Simulation summary

L12 LuAl3 (Pm-3m); r2SCAN meta-GGA; atomic volume 18 Å³ per atom
AlCeSi2 (P-3m1); r2SCAN meta-GGA; atomic volume 21 Å³ per atom
InMg2AgS4 (Cm); r2SCAN meta-GGA; atomic volume 24 Å³ per atom
SnCdTl2Se4 (I-42m); r²SCAN+rVV10; atomic volume 28 Å³ per atom